germanium, hydrogen-oxygen pair (Hᵢ–Oᵢ), at the measured lattice, charge +1, atom: Ge with 1 O at 1.91 Å and 3 Ge at 2.42 to 2.44 Å, 1.9 Å from the defect by r2SCAN → ground-state partial charge on germanium from Bader analysis 0.41 e, shift in the QTAIM atomic charge of Ge from its value in the defect-free crystal 0.41 e
zinc-blende SiGe (F-43m), vacancy of Si next to interstitial H, an ordered alloy, charge +1, atom: Ge with 1 H at 1.54 Å and 3 Si at 2.39 Å, 1.5 Å from the defect by r2SCAN (remark: leaves out electrons in basins with no nucleus) → ground-state partial charge on germanium from Bader analysis -0.03 e, shift in the QTAIM atomic charge of Ge from its value in the defect-free crystal 0.32 e